body-centered cubic Au | LDA | cell length a 3.222 Å
tetragonal ordered In0.5Ga0.5S in #123 | PET-MAD-S 1.6 (machine-learned potential) | E_form -0.50 eV per atom
SrCaZrTiO6 in P-42c | r²SCAN | volume per atom 12.5 A^3/atom
beta-Si3N4, +0.75% (0001) biaxial strain | PBE+D3 | calculated bandgap 4.30 eV [experiment: unstrained Si3N4 (amorphous): band gap 5.0 eV (approximate value)]
cadmoselite (CdSe), (11-20) in-plane biaxial strain of +1.6%, no out-of-plane cell relaxation | PET-OMAD-S (machine-learned potential) | ΔE vs. the undeformed cell 4.895 meV/atom | average in-plane normal stress (+ tensile, − compressive) 1.694 GPa
monoclinic MgZnAl4O8 in #8, (001) in-plane biaxial strain of +1.5%, no out-of-plane cell relaxation | GGA-PBE | ΔE vs. the undeformed cell 5.194 meV/atom | average in-plane normal stress (+ tensile, − compressive) 5.720 GPa
monoclinic PtAgCu2 in #3, using the NiAgCu2 cell parameters | GGA-PBEsol | electronic density of states near the Fermi level (within about 0.2 eV) 0.349 states/eV per atom
orthorhombic RbLaZr2O6 in #38, +1.6% (001) biaxial strain | GGA-PBE | ΔE vs. the undeformed cell 6.433 meV/atom | average in-plane normal stress (+ tensile, − compressive) 4.496 GPa